a Ge dangling bond (backed by two Si and one Ge) with N in place of the Ge near the interface of SiO2 on relaxed Si0.75Ge0.25(001), 0.9 Å into the Si0.75Ge0.25 from interface 1 by HSE06 (remark: one site in one model; not checked against measurements) -> passivation reaction energy (negative if exothermic) exchanging atoms with N2 molecules and Ge (Fermi level at mid-gap of Si0.75Ge0.25) -0.59 eV